{"compound": "C-for-Si substitution at the commensurate interface of tetragonal MoSi2(110) with two-layer graphene", "system": "one solute in every 0.71 nm², 4:13 surface cells coincident, 13.9° twist, graphene lattice strained by 2.1% and 1.8%", "method": "r2SCAN+rVV10", "remark": "not checked against measurements; an idealized interface, with no sites tried inside the graphene", "substitutional-solute segregation energy to the MoSi2 fracture surface from bulk MoSi2 (negative for favorable segregation) [eV]": -1.50}
{"compound": "Si-site Sb at the commensurate MoSi2(110)/TaN(0001) heterointerface, with tetragonal MoSi2 and N-terminated TaN of WC type", "system": "one impurity atom per 0.71 nm², near-coincidence match of 4:9 surface cells, in-plane rotation 0.1°, misfit accommodated by straining TaN 2.8% and 2.5%", "method": "r2SCAN", "remark": "not checked against measurements; an idealized interface, with no sites tried inside the TaN; the host has moments that may be an artifact; the fracture surfaces are metastable", "substitutional-solute segregation energy to the MoSi2 fracture surface from bulk MoSi2 (negative for favorable segregation) [eV]": -3.25}